Computed values

trigonal Mg2HgZn5Se8 [P3m1, no. 156] was studied in PET-OMat-S+D3(BJ) (machine-learned potential) (remark: without LO-TO splitting), where its highest optical phonon frequency at Γ equals 328 1/cm.
Within GGA-PBEsol, CsVOBrCl3 [P1] (-1% biaxial strain in the (100) plane) (remark: without LO-TO splitting) is found to have a highest optical phonon frequency at Γ of 1042 1/cm.
triclinic WTa2 [P-1, no. 2] was studied in r²SCAN, where its average volume per atom equals 17.2 Å^3/atom.
Within r²SCAN, rhombohedral Cu3VO3Te [R3m, no. 160] is found to have a hole eff. mass (directional harmonic avg.) of 2.143 m0.
trigonal Hf2TiTe6 [P-3m1, no. 164] was studied in vdW-DF3-opt1, where its average volume per atom equals 28.2 Å^3/atom.
Ag3PO4 [P-3m1] (+0.5% uniaxial strain along [11-20]) was studied in GGA-PBEsol (remark: without LO-TO splitting), where its highest optical phonon frequency at Γ equals 974 1/cm.
Within GGA-PBEsol, rhombohedral ordered CaSe0.25Te0.75 [R3m, no. 160] (remark: doubtful) is found to have a hole eff. mass (directional harmonic avg.) of 1.765 m0.
Within PET-MAD-S 1.6 (machine-learned potential), W4Mo2C3Si3 [P3m1] is found to have a softest optical mode frequency at q = 0 (negative if unstable) of 58.81 1/cm.